Formula	Space group	System	Method	Remark	Result
bare Cu(100)	-	reaction AlMe3 → AlMe2* + Me* (dissociative adsorption), 1.01 nm² cell	RPBE//r2SCAN+rVV10	r2SCAN+rVV10 missed its lab check on barriers; the saddle may be that of another motion	activation barrier (from the adsorbed state) 0.28 eV; transition-state energy (relative to the separated reactants) 0.48 eV; reverse barrier 0.18 eV; overall barrier (largest rise from any state to a later one) 0.48 eV
vacant Ge site near the boundary between SiO2 and a Ge(001) substrate	-	7.7 Å into Ge from interface 1, 4-fold Ge-coordinated site	HISS	one site in one model; one charge is only metastable; not converged with the cell's size; the same calculation in HSE06 missed its lab check	transition level above valence band of Ge (+1/0) -0.04 eV; transition level above valence band of Ge (-3/-4) 1.18 eV
gas-phase addition step Ta((CH3)3CN)(N(CH3)2)3 + SiH2Cl2 → Ta(SiH2ClNC(CH3)3)(N(CH3)2)3Cl	-	-	ωB97X-D3(BJ)	-	Hirshfeld charge on the Ta in the first reactant 0.67 e; Si-Cl distance (reacting bond in the second reactant) 2.04 Å; Si-Cl Mayer bond order (reacting bond in the second reactant) 1.18; Hirshfeld charge on the Si in the second reactant 0.35 e
bare Mo(110)	-	Zn atom (bonded to 2 C, and to 4 Mo of the surface) of intact adsorbed ZnMe2, coverage 0.89 per nm²	r2SCAN+rVV10	at best metastable, as a reacted form is lower	shortest bond length Zn-C 1.98 Å; longest bond length Zn-C 1.99 Å; shortest bond length Zn-Mo (to the surface) 2.59 Å; longest bond length Zn-Mo (to the surface) 3.09 Å; height above the adsorbate-free surface's top heavy atom 2.1 Å
Al(Me-AMD)Cl2 adsorbed on Al/Sc-terminated Al3Sc(111)	-	Me-amd: N,N'-dimethylacetamidinate	optB88-vdW//rev-vdW-DF2	the same calculation in rev-vdW-DF2 missed its lab check on binding energies; a pose with a barely broken bond is lower; some starts fell apart, so it may be short-lived	harmonic free energy of adsorption at 10 Pa (200 °C) -0.10 eV; harmonic free energy of adsorption at 10 Pa (300 °C) 0.19 eV
amorphous Ga-Zn oxide (Ga:Zn = 5:1)	-	Ga atom (bonded to 4 O; 3.03 Å from the defect) at interstitial H (charge -1; as a hydroxyl; nearest metals Ga at 2.4 Å, Ga at 2.6 Å, Zn at 2.7 Å, Ga at 3.0 Å and Ga at 3.2 Å)	r2SCAN	not checked against measurements; a learned potential made the glass; metals trap two of the electrons; includes a lasting rearrangement of the glass; without the cell's charged background, about 0.2 eV higher per unit of positive charge; with the core hole its sign may differ	initial-state Ga 1s binding-energy shift (relative to its element's mean in the defect-free film) -0.19 eV; initial-state Ga 1s binding-energy shift (relative to the same atom without the defect) -0.19 eV
β-gallium sesquioxide	-	N–Sn defect pair (N_{O}–Sn_{Ga}), most favourable atomic arrangement for each defect charge	r2SCAN	not checked against measurements	lowest principal value of the elastic dipole (positive if it expands the crystal) (charge 0) 9.1 eV; middle principal value of the elastic dipole (positive if it expands the crystal) (charge 0) 10.3 eV; highest principal value of the elastic dipole (positive if it expands the crystal) (charge 0) 11.4 eV
HfZrO4	Pc	W on Hf's site next to a vacancy of O, an ordered alloy, in its lowest form at each charge	HSE06	the spin is unsure; the supercell may bias an open shell's anisotropy; its two charges lie on unlike sites or axes; it may have changed its form; not checked against measurements	transition level above the valence band top at +2% biaxial strain in the (001) plane (+3/+2) 3.410 eV
the intermediate in the aqueous cleavage of the Ga-N bond of Ga(OH)2(H2O)-NHGa(OH)2(H2O) (a cluster model of GaN) by H2SO4	-	3 further explicit waters, etchant at 1 mol/L, its parts already together, a path on which the metal first binds the new group; at this point: with the bond whole and a new group other than water on the metal	B3LYP-D4/C-PCM	-	Ga-N distance (bond to the leaving group) 2.004 Å
Si dangling-bond defect of the Si_2O≡Si type near the interface of HfO2 on Si(001)	-	0.6 Å into the Si from interface 2, the lower (001) face of Si against HfO2, total charge 0, reaction: Si• + H2O → Si-OH + H	r2SCAN	one path at one site in one model; the released atom ends up bonded, not free; the start was held apart, and is no minimum; the path dips below its start; not checked against measurements	energy of the initial state relative to the neutral dangling bond alone and H2O in the gas -0.31 eV
clean (110) surface of AlSb	-	reaction Al(CH3)3(g) → Al(CH3)2* + CH3* (dissociative adsorption; Al(CH3)2 goes to the Sb atom and CH3 to the Al atom) at two bonded surface atoms (bare Al and bare Sb), periodic surface cell, 1.61 nm²	RPBE//r2SCAN+rVV10	not checked against measurements	adsorption energy before reaction (negative if bound) -0.16 eV; reaction energy (from the separated reactants to the product) -0.29 eV
bare monoclinic HfO2(001)	-	ordered monolayer of the carboxylic acid C7H5F9O2 (R-COOH → RCOO* + H*, R = 1H,1H,2H,2H-perfluorohexyl, H* on a surface anion), 2.53 molecules per nm², 2 per cell	rev-vdW-DF2	this kind of calculation missed its lab check; such changes were mostly too negative; the surface may rebuild to a lower form; includes a rearrangement of the surface	change in work function on coating (the step in the vacuum level, with no band bending) -1.31 eV